Q: What does DFT (PBEsol) give for B2NP in R3m (-0.8% biaxial strain in the (11-20) plane)?
A: The E(ε) − E(0) is 2.155 meV/atom and the average of the two in-plane principal stresses (tension taken as positive) is -4.785 GPa.

Q: What does PET-OMat-S (machine-learned potential) give for vacancy-ordered double perovskite Cs2TeI6 (+1.2% shear deformation between [110] and [001])?
A: The E(ε) − E(0) is 0.150 meV/atom and the shear stress τ is 0.079 GPa.

Task: estimate the DFT (PBEsol) result for SrBa2F6 in P-3m1, no. 164 (+1.12% shear deformation between [0001] and [11-20]).
Answer: E(ε) − E(0) 0.201 meV/atom and shear stress τ 0.322 GPa

Q: What does DFT-LDA give for a free-standing 2D crystal of GeSSe (uniaxial ΔL/L_0 = -2.4% along the in-plane direction orthogonal to a shortest lattice vector)?
A: The E(ε) − E(0) is 2.379 meV/atom and the in-plane uniaxial stress (+ tensile, − compressive) is -1.090 N/m.

Task: estimate the PET-OMAD-S (machine-learned potential) result for InP (+2.4% shear deformation between [110] and [001]).
Answer: E(ε) − E(0) 2.029 meV/atom and shear stress τ 1.045 GPa

Task: estimate the PET-MAD-S 1.6 (machine-learned potential) result for KCaCO3F in P-6m2, no. 187 ((0001)-plane biaxial strain: -1%).
Answer: E(ε) − E(0) 1.227 meV/atom and average of the two in-plane principal stresses (tension taken as positive) -1.423 GPa

Q: What does DFT (PBE) give for Ba2ScTaO6 in Amm2, no. 38 (uniaxially strained by -0.5% along [010])?
A: The E(ε) − E(0) is 0.284 meV/atom and the uniaxial stress (tension positive) is -1.051 GPa.

Task: estimate the DFT (PBEsol) result for Al4SbPAs2 in Pm (-2% biaxial strain in the (001) plane).
Answer: E(ε) − E(0) 9.285 meV/atom and average of the two in-plane principal stresses (tension taken as positive) -3.164 GPa

Q: What does DFT (PBEsol) give for AgCuIn in Cm, no. 8 ((001)-plane biaxial strain: +3%) (remark: doubtful)?
A: The E(ε) − E(0) is 4.488 meV/atom.

Task: estimate the DFT-LDA result for Ga4Al4NP7 in Cm (+2.4% shear strain between [001] and [010]).
Answer: E(ε) − E(0) 1.892 meV/atom and shear stress τ 1.359 GPa

Task: estimate the CHGNet 0.3.0+D3(BJ) (machine-learned potential) result for 4H-GaSe ((0001)-plane biaxial strain: -2.4%).
Answer: E(ε) − E(0) 6.635 meV/atom and average of the two in-plane principal stresses (tension taken as positive) -1.834 GPa

Q: What does PET-OMat-S (machine-learned potential) give for ordered ZnS0.6Te0.4 in C2, no. 5 (uniaxially strained by +2% along [010])?
A: The E(ε) − E(0) is 1.451 meV/atom and the uniaxial stress (tension positive) is 0.996 GPa.

Task: estimate the DFT (PBE) result for ordered SrHf0.5Ti0.5O3 in I4/m, no. 87 (+2.25% biaxial strain parallel to (001), zero out-of-plane strain).
Answer: E(ε) − E(0) 13.11 meV/atom and average of the two in-plane principal stresses (tension taken as positive) 7.178 GPa

Q: What does GFN1-xTB (tight binding) give for Ge2Si in P3m1, no. 156 (uniaxially strained by +2% along [11-20])?
A: The E(ε) − E(0) is 2.766 meV/atom and the uniaxial stress (tension positive) is 1.856 GPa.

Q: What does DFT (PBEsol) give for HfZrSi2O8 in I-4 (-1% uniaxial strain along [001])?
A: The E(ε) − E(0) is 0.928 meV/atom and the uniaxial stress (tension positive) is -2.872 GPa.

Task: estimate the DFT (PBEsol) result for rock-salt SnTe in Fm-3m (+2.25% biaxial strain in the (0001) plane).
Answer: E(ε) − E(0) 6.494 meV/atom and average of the two in-plane principal stresses (tension taken as positive) 1.471 GPa